Relaxed structures from a DFT study of Tl on Si's site at the perfect 60° dislocation in Si (Fd-3m)

They can include metastable forms and reference structures, such as a clean host or a free molecule. Learned potentials proposed many of the starting structures, and made any amorphous part.

The defect in the dipole's cell (Si575Tl, charge +1), relaxed in r2SCAN:
576
Lattice="18.2425 -18.9558 -1.0481 21.6862 18.9558 0.6063 0 0 15.3992" pbc="T T T"
Si 23.817 -0.401 -0.184
Si 25.958 0.443 -0.189
Si 17.622 -2.759 -0.067
Si 19.821 -16.201 0.007
Si 22.104 -15.405 0.019
Si 20.051 -6.717 0.047
Si 22.264 -5.921 0.046
Si 15.47 -3.595 0
Si 22.104 -3.554 -0.037
Si 24.314 -2.737 -0.018
Si 15.492 -15.42 0.059
Si 15.642 -13.072 0.132
Si 22.269 -13.038 0.069
Si 24.54 -12.279 0.11
Si 17.846 -12.245 0.085
Si 17.893 -9.886 0.104
Si 24.585 -9.891 0.106
Si 20.103 -9.082 0.079
Si 13.498 -6.833 0.142
Si 26.847 -6.684 0.121
Si 15.641 -5.948 0.081
Si 11.298 -3.173 0.138
Tl 29.171 -3.234 0.114
Si 13.538 -9.151 0.171
Si 26.834 -9.095 0.166
Si 29.107 -5.888 0.187
Si 11.338 -9.884 0.342
Si 10.893 -0.926 0.327
Si 31.733 -2.575 0.369
Si 32.309 -0.286 0.448
Si 9.129 -6.139 0.478
Si 38.801 -0.423 0.51
Si 34.552 0.431 0.514
Si 6.914 -6.784 0.605
Si 9.146 -3.855 0.591
Si 34.966 2.754 0.725
Si 4.999 -2.742 0.756
Si 30.786 3.836 0.889
Si 33.02 6.767 0.876
Si 5.439 -0.407 0.967
Si 7.712 0.316 1.036
Si 1.148 0.411 0.971
Si 30.805 6.12 1.003
Si 8.4 2.624 1.131
Si 28.597 9.867 1.139
Si 29.042 0.883 1.154
Si 28.638 3.135 1.34
Si 10.842 3.293 1.34
Si 10.84 5.745 1.295
Si 26.438 6.815 1.338
Si 13.086 9.055 1.314
Si 26.397 9.134 1.309
Si 24.305 13.07 1.348
Si 17.674 5.914 1.434
Si 24.29 5.941 1.4
Si 13.095 6.632 1.359
Si 19.886 6.711 1.434
Si 19.834 9.075 1.402
Si 15.342 9.861 1.374
Si 22.046 9.881 1.377
Si 22.098 12.242 1.396
Si 15.392 12.257 1.372
Si 17.667 13.021 1.412
Si 24.468 15.422 1.421
Si 15.621 2.726 1.495
Si 22.306 2.748 1.547
Si 17.83 3.548 1.517
Si 24.457 3.59 1.481
Si 17.845 15.391 1.462
Si 20.128 16.189 1.473
Si 13.974 -0.452 1.671
Si 20.534 -0.41 1.726
Si 16.114 0.39 1.661
Si 22.713 0.405 1.734
Si 27.152 -0.271 1.793
Si 18.756 -15.399 1.943
Si 18.749 -3.565 1.875
Si 14.373 -2.802 1.918
Si 20.935 -2.759 1.865
Si 16.522 -16.236 1.968
Si 18.929 -13.037 2.001
Si 21.167 -12.237 1.995
Si 21.22 -9.867 2.005
Si 16.795 -9.096 2.033
Si 23.458 -9.079 2.02
Si 16.737 -6.742 2.008
Si 23.426 -6.696 1.983
Si 18.923 -5.926 1.963
Si 25.662 -5.881 2.016
Si 12.361 -3.906 2.043
Si 25.514 -3.49 1.967
Si 14.573 -12.262 2.064
Si 14.611 -9.925 2.093
Si 27.975 -9.927 2.111
Si 30.233 -6.664 2.139
Si 12.435 -6.187 2.118
Si 27.692 -2.556 2.112
Si 32.519 -5.881 2.243
Si 10.236 -9.163 2.303
Si 32.705 -3.491 2.303
Si 31.18 0.701 2.257
Si 10.23 -6.863 2.365
Si 35.029 -2.766 2.368
Si 35.518 -0.428 2.441
Si 8.13 -2.946 2.548
Si 37.78 0.38 2.457
Si 5.867 -5.961 2.551
Si 5.945 -3.636 2.652
Si 33.95 3.614 2.664
Si 10.847 -0.893 2.772
Si 31.746 2.928 2.756
Si 34.053 5.943 2.774
Si 2.196 -0.394 2.898
Si 4.481 0.408 2.934
Si 8.57 -0.664 2.957
Si 4.954 2.745 2.994
Si 29.714 6.827 2.975
Si 29.696 9.128 3.037
Si 7.299 3.467 3.059
Si 7.419 5.856 3.092
Si 27.549 6.041 3.245
Si 9.708 6.598 3.198
Si 11.974 9.877 3.239
Si 25.309 9.935 3.226
Si 12.148 2.627 3.321
Si 14.285 5.875 3.307
Si 16.519 6.692 3.346
Si 23.187 6.732 3.323
Si 16.48 9.073 3.309
Si 23.134 9.087 3.297
Si 18.719 9.861 3.326
Si 18.775 12.23 3.336
Si 25.347 12.262 3.261
Si 21.015 13.032 3.33
Si 25.54 2.82 3.438
Si 14.396 3.494 3.384
Si 27.645 3.716 3.368
Si 21.002 5.918 3.366
Si 21.201 15.393 3.391
Si 23.443 16.223 3.372
Si 12.69 0.31 3.5
Si 18.989 2.749 3.464
Si 21.175 3.559 3.451
Si 17.217 -0.42 3.628
Si 19.383 0.402 3.622
Si 23.916 -0.388 3.684
Si 26.07 0.523 3.7
Si 15.481 -3.599 3.845
Si 22.082 -3.55 3.824
Si 11.22 -2.993 3.849
Si 17.63 -2.764 3.789
Si 24.291 -2.743 3.844
Si 19.824 -16.195 3.86
Si 15.46 -15.433 3.896
Si 22.104 -15.392 3.869
Si 22.272 -13.026 3.919
Si 17.838 -12.252 3.933
Si 20.1 -9.085 3.927
Si 20.05 -6.718 3.893
Si 15.64 -5.954 3.936
Si 22.263 -5.919 3.893
Si 15.628 -13.078 3.971
Si 24.545 -12.264 3.957
Si 17.888 -9.89 3.952
Si 24.593 -9.871 3.954
Si 13.542 -9.183 4.05
Si 26.85 -9.074 4.013
Si 13.511 -6.872 4.046
Si 26.839 -6.649 3.966
Si 29.088 -5.76 4.019
Si 29.052 -3.302 3.995
Si 11.336 -9.906 4.197
Si 31.504 -2.644 4.178
Si 32.065 -0.31 4.203
Si 9.139 -6.094 4.315
Si 34.407 0.406 4.323
Si 6.925 -6.756 4.446
Si 9.139 -3.797 4.414
Si 38.818 -0.427 4.37
Si 5.023 -2.743 4.622
Si 34.919 2.731 4.558
Si 33.011 6.742 4.734
Si 1.141 0.419 4.818
Si 30.798 3.781 4.761
Si 5.54 -0.418 4.857
Si 30.797 6.077 4.864
Si 7.882 0.294 4.973
Si 8.434 2.629 4.993
Si 28.6 9.892 4.983
Si 26.424 6.856 5.132
Si 26.394 9.167 5.13
Si 10.857 3.3 5.2
Si 10.847 5.747 5.151
Si 24.288 5.956 5.25
Si 13.102 6.625 5.218
Si 13.094 9.042 5.175
Si 15.345 9.859 5.228
Si 22.046 9.883 5.228
Si 22.099 12.244 5.248
Si 15.393 12.254 5.222
Si 24.311 13.066 5.209
Si 15.608 2.726 5.343
Si 28.715 2.975 5.325
Si 24.44 3.606 5.345
Si 17.67 5.911 5.286
Si 19.883 6.708 5.287
Si 19.834 9.075 5.254
Si 17.67 13.016 5.265
Si 17.87 15.382 5.327
Si 24.483 15.421 5.284
Si 20.142 16.186 5.331
Si 22.296 2.754 5.392
Si 17.825 3.543 5.367
Si 13.839 -0.498 5.494
Si 16.007 0.378 5.495
Si 20.542 -0.41 5.559
Si 22.708 0.41 5.551
Si 18.744 -3.57 5.733
Si 20.924 -2.759 5.722
Si 27.237 -0.322 5.677
Si 16.503 -16.233 5.809
Si 18.746 -15.402 5.791
Si 21.164 -12.239 5.846
Si 23.416 -6.701 5.833
Si 18.929 -5.929 5.814
Si 12.286 -3.738 5.805
Si 25.534 -3.505 5.792
Si 14.372 -2.807 5.755
Si 18.924 -13.041 5.851
Si 14.589 -12.277 5.919
Si 21.217 -9.87 5.854
Si 16.799 -9.096 5.884
Si 23.456 -9.082 5.871
Si 16.744 -6.74 5.858
Si 12.387 -6.062 5.933
Si 25.652 -5.889 5.872
Si 27.789 -2.642 5.873
Si 14.627 -9.95 5.954
Si 27.975 -9.913 5.959
Si 30.224 -6.609 5.977
Si 10.239 -9.145 6.143
Si 32.516 -5.869 6.087
Si 32.637 -3.477 6.118
Si 10.221 -6.843 6.205
Si 34.99 -2.758 6.186
Si 35.464 -0.42 6.247
Si 31.367 0.646 6.219
Si 37.751 0.384 6.284
Si 5.886 -5.956 6.406
Si 8.194 -2.946 6.421
Si 29.088 0.874 6.405
Si 5.992 -3.627 6.514
Si 33.991 3.621 6.527
Si 31.804 2.929 6.631
Si 34.069 5.946 6.63
Si 2.178 -0.39 6.731
Si 4.444 0.421 6.745
Si 4.954 2.752 6.836
Si 29.705 6.847 6.814
Si 8.773 -0.721 6.914
Si 7.3 3.485 6.899
Si 7.419 5.871 6.937
Si 29.699 9.146 6.877
Si 9.709 6.609 7.045
Si 27.575 3.888 7.133
Si 27.499 6.17 7.061
Si 23.138 9.095 7.148
Si 11.965 9.909 7.068
Si 25.327 9.912 7.086
Si 25.366 12.249 7.116
Si 12.151 2.596 7.18
Si 14.394 3.481 7.241
Si 14.284 5.864 7.163
Si 21.01 5.918 7.217
Si 16.516 6.688 7.199
Si 23.192 6.744 7.174
Si 16.479 9.069 7.161
Si 18.718 9.857 7.178
Si 18.772 12.226 7.188
Si 21.012 13.028 7.182
Si 21.201 15.389 7.246
Si 23.434 16.226 7.218
Si 18.989 2.75 7.314
Si 25.556 2.793 7.261
Si 21.176 3.556 7.304
Si 17.213 -0.417 7.442
Si 12.753 0.284 7.423
Si 23.816 -0.402 7.516
Si 19.39 0.402 7.452
Si 25.958 0.441 7.507
Si 17.611 -2.76 7.633
Si 19.822 -16.198 7.707
Si 22.107 -15.399 7.719
Si 20.047 -6.72 7.746
Si 22.259 -5.924 7.745
Si 15.463 -3.596 7.7
Si 22.097 -3.557 7.661
Si 24.309 -2.741 7.681
Si 15.473 -15.435 7.759
Si 15.633 -13.083 7.832
Si 22.274 -13.03 7.769
Si 17.839 -12.251 7.785
Si 24.548 -12.266 7.81
Si 17.889 -9.89 7.804
Si 24.595 -9.871 7.806
Si 20.1 -9.085 7.778
Si 13.497 -6.833 7.841
Si 26.843 -6.644 7.82
Si 15.639 -5.949 7.78
Si 29.09 -3.302 7.836
Si 11.299 -3.174 7.837
Si 13.537 -9.152 7.87
Si 26.852 -9.071 7.866
Si 29.098 -5.756 7.885
Si 11.338 -9.883 8.041
Si 10.894 -0.926 8.027
Si 31.539 -2.639 8.051
Si 32.226 -0.329 8.144
Si 9.13 -6.139 8.178
Si 38.799 -0.422 8.21
Si 34.501 0.392 8.214
Si 6.915 -6.783 8.304
Si 9.146 -3.855 8.29
Si 34.94 2.728 8.424
Si 5.006 -2.742 8.455
Si 30.789 3.838 8.588
Si 33.021 6.767 8.575
Si 5.443 -0.406 8.666
Si 7.715 0.316 8.735
Si 1.148 0.413 8.671
Si 30.805 6.122 8.702
Si 8.402 2.625 8.831
Si 28.597 9.868 8.838
Si 29.041 0.908 8.852
Si 28.635 3.156 9.041
Si 10.843 3.294 9.04
Si 10.841 5.747 8.995
Si 26.438 6.817 9.038
Si 13.085 9.064 9.014
Si 26.398 9.135 9.009
Si 24.308 13.069 9.048
Si 17.674 5.914 9.135
Si 24.288 5.947 9.095
Si 13.095 6.636 9.059
Si 19.887 6.71 9.134
Si 19.837 9.074 9.102
Si 15.342 9.865 9.074
Si 22.047 9.882 9.079
Si 22.1 12.241 9.096
Si 15.387 12.261 9.072
Si 17.663 13.022 9.112
Si 24.477 15.421 9.12
Si 15.622 2.721 9.195
Si 22.305 2.748 9.243
Si 17.829 3.548 9.218
Si 24.454 3.598 9.17
Si 17.835 15.392 9.162
Si 20.123 16.189 9.174
Si 13.973 -0.453 9.371
Si 20.529 -0.409 9.421
Si 16.114 0.387 9.361
Si 22.708 0.405 9.43
Si 27.175 -0.295 9.456
Si 18.752 -15.399 9.641
Si 18.74 -3.567 9.57
Si 25.537 -3.495 9.638
Si 14.37 -2.803 9.62
Si 20.922 -2.759 9.557
Si 16.516 -16.238 9.666
Si 18.928 -13.038 9.7
Si 21.167 -12.236 9.694
Si 21.22 -9.867 9.704
Si 16.793 -9.098 9.733
Si 23.458 -9.078 9.721
Si 16.735 -6.743 9.707
Si 23.42 -6.697 9.683
Si 18.921 -5.928 9.662
Si 25.655 -5.881 9.722
Si 12.358 -3.906 9.745
Si 27.786 -2.613 9.682
Si 14.571 -12.264 9.763
Si 14.609 -9.926 9.793
Si 27.974 -9.918 9.811
Si 30.224 -6.615 9.842
Si 12.435 -6.188 9.818
Si 32.517 -5.879 9.948
Si 10.235 -9.162 10.003
Si 32.636 -3.491 9.993
Si 34.991 -2.764 10.048
Si 31.166 0.704 9.968
Si 10.229 -6.863 10.065
Si 35.501 -0.431 10.138
Si 8.132 -2.947 10.248
Si 37.77 0.38 10.152
Si 5.868 -5.962 10.251
Si 5.947 -3.636 10.352
Si 33.948 3.611 10.364
Si 10.848 -0.893 10.472
Si 31.744 2.93 10.458
Si 34.051 5.941 10.474
Si 2.199 -0.394 10.595
Si 4.484 0.409 10.633
Si 8.571 -0.664 10.656
Si 4.956 2.747 10.692
Si 29.714 6.828 10.675
Si 29.696 9.129 10.737
Si 7.301 3.47 10.758
Si 7.421 5.861 10.791
Si 27.549 6.044 10.946
Si 9.709 6.603 10.896
Si 11.964 9.903 10.922
Si 25.31 9.934 10.927
Si 12.148 2.627 11.02
Si 14.287 5.87 11.001
Si 16.519 6.692 11.045
Si 23.189 6.73 11.023
Si 16.481 9.074 11.008
Si 23.135 9.085 10.997
Si 18.72 9.859 11.024
Si 18.775 12.229 11.033
Si 25.348 12.261 10.961
Si 21.016 13.031 11.029
Si 25.544 2.817 11.11
Si 14.398 3.49 11.081
Si 27.647 3.719 11.075
Si 21.004 5.917 11.066
Si 21.21 15.392 11.082
Si 23.449 16.223 11.066
Si 12.691 0.31 11.2
Si 18.991 2.749 11.164
Si 21.177 3.558 11.15
Si 17.218 -0.422 11.328
Si 19.383 0.401 11.322
Si 23.913 -0.387 11.374
Si 26.069 0.522 11.365
Si 15.481 -3.6 11.545
Si 22.082 -3.552 11.497
Si 17.63 -2.765 11.489
Si 24.29 -2.742 11.52
Si 19.824 -16.195 11.556
Si 15.459 -15.434 11.596
Si 22.104 -15.392 11.567
Si 22.272 -13.026 11.618
Si 17.837 -12.253 11.632
Si 20.1 -9.085 11.626
Si 20.049 -6.718 11.593
Si 15.64 -5.955 11.636
Si 22.263 -5.92 11.594
Si 11.22 -2.993 11.552
Si 15.627 -13.079 11.671
Si 24.545 -12.263 11.657
Si 17.888 -9.89 11.651
Si 24.593 -9.871 11.655
Si 13.542 -9.183 11.749
Si 26.849 -9.074 11.716
Si 13.511 -6.873 11.746
Si 26.838 -6.649 11.671
Si 29.087 -5.76 11.742
Si 29.05 -3.302 11.657
Si 11.335 -9.908 11.896
Si 31.5 -2.644 11.904
Si 32.06 -0.31 11.912
Si 9.139 -6.094 12.016
Si 34.404 0.405 12.027
Si 6.925 -6.757 12.147
Si 9.139 -3.796 12.116
Si 38.819 -0.427 12.061
Si 5.023 -2.743 12.321
Si 34.917 2.73 12.259
Si 33.01 6.74 12.433
Si 1.141 0.419 12.512
Si 30.794 3.778 12.464
Si 5.54 -0.419 12.556
Si 30.795 6.075 12.564
Si 7.882 0.294 12.673
Si 8.434 2.629 12.692
Si 28.6 9.891 12.683
Si 10.847 5.747 12.848
Si 26.425 6.855 12.835
Si 26.394 9.166 12.831
Si 10.857 3.3 12.898
Si 24.292 5.945 12.946
Si 13.102 6.623 12.903
Si 13.095 9.039 12.854
Si 15.344 9.86 12.924
Si 22.047 9.881 12.928
Si 22.1 12.243 12.947
Si 15.392 12.256 12.929
Si 24.311 13.066 12.909
Si 15.61 2.725 13.042
Si 28.715 2.959 13.03
Si 24.449 3.591 13.036
Si 17.671 5.91 12.985
Si 19.885 6.707 12.986
Si 19.834 9.074 12.953
Si 17.67 13.016 12.96
Si 17.871 15.381 12.998
Si 24.483 15.421 12.983
Si 20.143 16.186 13.012
Si 22.299 2.753 13.089
Si 17.827 3.541 13.067
Si 13.841 -0.499 13.194
Si 16.01 0.378 13.196
Si 22.712 0.41 13.249
Si 20.546 -0.411 13.256
Si 27.204 -0.288 13.335
Si 18.754 -3.568 13.428
Si 20.939 -2.76 13.414
Si 27.686 -2.578 13.437
Si 16.509 -16.232 13.506
Si 18.749 -15.402 13.489
Si 18.925 -13.04 13.549
Si 21.165 -12.24 13.545
Si 23.421 -6.701 13.534
Si 18.931 -5.928 13.514
Si 12.287 -3.738 13.506
Si 25.5 -3.5 13.46
Si 14.375 -2.807 13.456
Si 14.59 -12.276 13.619
Si 21.217 -9.87 13.553
Si 16.8 -9.095 13.583
Si 23.455 -9.084 13.572
Si 16.746 -6.739 13.558
Si 12.387 -6.062 13.633
Si 25.657 -5.887 13.578
Si 14.628 -9.949 13.653
Si 27.976 -9.921 13.659
Si 30.234 -6.658 13.68
Si 10.239 -9.145 13.843
Si 32.517 -5.868 13.794
Si 32.698 -3.471 13.818
Si 10.221 -6.844 13.905
Si 35.028 -2.762 13.866
Si 35.481 -0.419 13.943
Si 31.37 0.642 13.932
Si 37.761 0.384 13.979
Si 5.884 -5.956 14.106
Si 8.191 -2.946 14.122
Si 29.084 0.848 14.107
Si 5.989 -3.627 14.215
Si 33.99 3.621 14.228
Si 31.803 2.928 14.331
Si 34.069 5.947 14.328
Si 2.175 -0.391 14.427
Si 4.442 0.419 14.443
Si 4.952 2.75 14.534
Si 29.705 6.846 14.514
Si 8.771 -0.721 14.613
Si 7.299 3.482 14.597
Si 7.418 5.867 14.636
Si 29.699 9.145 14.577
Si 9.708 6.605 14.743
Si 27.577 3.88 14.835
Si 27.501 6.163 14.762
Si 23.14 9.088 14.847
Si 11.976 9.881 14.75
Si 25.326 9.911 14.787
Si 25.365 12.249 14.816
Si 12.151 2.596 14.879
Si 14.394 3.484 14.937
Si 14.282 5.867 14.857
Si 21.011 5.917 14.917
Si 16.515 6.687 14.896
Si 23.196 6.735 14.873
Si 16.478 9.068 14.859
Si 18.716 9.858 14.876
Si 18.772 12.227 14.886
Si 21.011 13.029 14.879
Si 21.194 15.39 14.937
Si 23.429 16.226 14.913
Si 18.993 2.748 15.013
Si 25.555 2.79 14.965
Si 21.181 3.555 15.004
Si 17.217 -0.416 15.143
Si 12.753 0.284 15.122
Si 19.395 0.4 15.152
